DFT results

Task: estimate the r2SCAN+rVV10 result for monoclinic LaAs2 (lanthanum diarsenide) (P2_1/c).
Answer: V_zz at the La nucleus 5.98 ×10²¹ V/m², La quadrupolar asymmetry parameter η_Q 0.99, absolute value of eQV_zz/h at the lanthanum nucleus 29.8 MHz and highest La NQR frequency 5.71 MHz

Q: What does r2SCAN give for triclinic Ti(IO3)4 (titanium(IV) iodate) (P-1)?
A: The V_zz at the Ti nucleus is 1.47 ×10²¹ V/m², the Ti quadrupolar asymmetry parameter η_Q is 0.97, the absolute value of eQV_zz/h at the titanium nucleus is 8.75 MHz and the highest Ti NQR frequency is 1.69 MHz.

Q: What does r2SCAN give for tetragonal Hf3TiRu2 (P4/mmm)?
A: The V_zz at the Ti nucleus is 3.53 ×10²¹ V/m², the Ti quadrupolar asymmetry parameter η_Q is 0.00, the absolute value of eQV_zz/h at the titanium nucleus is 21.1 MHz, the highest Ti NQR frequency is 4.52 MHz, the V_zz at the Ru nucleus is -2.53 ×10²¹ V/m² and the Ru quadrupolar asymmetry parameter η_Q is 0.00.

Q: What does r2SCAN give for monoclinic Sr2In3Al (Cm)?
A: The V_zz at the Al nucleus is -0.52 ×10²¹ V/m², the Al quadrupolar asymmetry parameter η_Q is 0.10, the absolute value of eQV_zz/h at the aluminum nucleus is 1.83 MHz and the highest Al NQR frequency is 0.548 MHz.